DFT results

r²SCAN run on RbPd2P2 in P4/mmm finished: average volume per atom = 22.8 Å³/atom
r²SCAN run on WRe₈Ru in #38 finished: E_form = 0.04 eV per atom